First-principles data

AlCu7 (Fm-3m) | DFT-r2SCAN | ΔH_f -0.09 eV atom⁻¹
LiSbS2 (C2/c) | vdW-DF-cx | ΔH_f -0.74 eV atom⁻¹
BaGeI4 (P2/c) | r²SCAN+rVV10 | ΔH_f -1.15 eV atom⁻¹
U3Sr2Na2O12 (R-3m) | DFT-r2SCAN | ΔH_f -3.17 eV atom⁻¹
delafossite CrAgO2 | r²SCAN+U+rVV10 | ΔH_f -1.65 eV atom⁻¹
AuPt (P4/nmm) | DFT-r2SCAN | ΔH_f 0.03 eV atom⁻¹
Sc2CCl2 (R-3m) | vdW-DF3-opt2 | ΔH_f -1.75 eV atom⁻¹
WCu2Te4 (P-42m) | r²SCAN+rVV10 | ΔH_f -0.04 eV atom⁻¹
Be2PN3 (Imm2) | DFT-r2SCAN | ΔH_f -1.15 eV atom⁻¹
ScCoPr2O6 (P21/c) | DFT-r2SCAN | ΔH_f -3.13 eV atom⁻¹
Ru6ThGdB4 (Pmmm) | DFT-r2SCAN | ΔH_f -0.51 eV atom⁻¹
SnPd6Po2 (I4mm) | DFT-r2SCAN | ΔH_f -0.35 eV atom⁻¹
CdSb2S4 (R-3m) | r²SCAN+rVV10 | ΔH_f -0.39 eV atom⁻¹
Ga2AuMg6 (P-6) | DFT-r2SCAN | ΔH_f -0.27 eV atom⁻¹
PdNa2 (I4/mmm), non-spin-polarized | DFT-r2SCAN | ΔH_f -0.01 eV atom⁻¹
BaB2O4 (Pbcn) | DFT-r2SCAN | ΔH_f -2.88 eV atom⁻¹
Mn2MoB4 (Immm) | DFT-PBE | ΔH_f -0.46 eV atom⁻¹
K2Ni3S4 (Fddd) | DFT-r2SCAN | ΔH_f -0.87 eV atom⁻¹
LiPbCl3 (Cmcm) | DFT-PBEsol | ΔH_f -1.47 eV atom⁻¹
PtPdMg (Cmmm) | DFT-r2SCAN | ΔH_f -0.65 eV atom⁻¹
LiF (Cmc21) | DFT-r2SCAN | ΔH_f -3.13 eV atom⁻¹ [lab value: LiF (Fm-3m): formation enthalpy -616 kJ/mol, or -3.19 eV/atom (298.15 K)]
Ni3Ba2 (P-3m1) | DFT-r2SCAN | ΔH_f -0.02 eV atom⁻¹
Y3CuCl3 (Pm-3m) | r²SCAN+rVV10 | ΔH_f -1.60 eV atom⁻¹
KIn2 (P6/mmm) | DFT-r2SCAN | ΔH_f -0.21 eV atom⁻¹